Simulation summary

At the r²SCAN+U level, Ca2 O9 Ti5(10-1) (P-1) (on: cation) shows an adsorption energy of CO on a metal or metalloid ion of -1.44 eV, an adsorption energy of H2O on a metal or metalloid ion of -0.81 eV and an adsorption energy of CO on a metal or metalloid ion less that of H2O of -0.64 eV.
At the r²SCAN level, Cu2 Mo4 O13(010) (P-1) (on: cation) shows an adsorption energy of CO on a metal or metalloid ion of -0.76 eV, an adsorption energy of H2O on a metal or metalloid ion of -0.76 eV and an adsorption energy of CO on a metal or metalloid ion less that of H2O of 0.00 eV.
According to r²SCAN+U, Mn1 O1(0001) (P6_3/mmc) (on: cation) has an adsorption energy of CO on a metal or metalloid ion of -0.25 eV, an adsorption energy of H2O on a metal or metalloid ion of -0.50 eV and an adsorption energy of CO on a metal or metalloid ion less that of H2O of 0.25 eV.
At the r²SCAN+U level, the (101) surface of CuNiAsO4 (Cmcm) (on: cation) shows an adsorption energy of CO on a metal or metalloid ion of -1.09 eV, an adsorption energy of H2O on a metal or metalloid ion of -0.80 eV and an adsorption energy of CO on a metal or metalloid ion less that of H2O of -0.29 eV.
According to r²SCAN+U, Ir1 O24 Ti11(31-1) (C2) (on: cation) has an adsorption energy of CO on a metal or metalloid ion of -2.41 eV, an adsorption energy of H2O on a metal or metalloid ion of -1.54 eV and an adsorption energy of CO on a metal or metalloid ion less that of H2O of -0.87 eV.
According to r²SCAN+U, O12 Pt1 Ti5(131) (F222) (on: cation) has an adsorption energy of CO on a metal or metalloid ion of -1.81 eV, an adsorption energy of H2O on a metal or metalloid ion of -1.56 eV and an adsorption energy of CO on a metal or metalloid ion less that of H2O of -0.26 eV.
At the r²SCAN level, the (01-18) surface of PbTcO3 (R-3c) (on: cation) shows an adsorption energy of CO on a metal or metalloid ion of -1.25 eV.
At the r²SCAN+U level, Ba2 O5 Pt2(011) (P2_1/m) (on: cation) shows an adsorption energy of CO on a metal or metalloid ion of -2.09 eV, an adsorption energy of H2O on a metal or metalloid ion of -1.01 eV and an adsorption energy of CO on a metal or metalloid ion less that of H2O of -1.08 eV.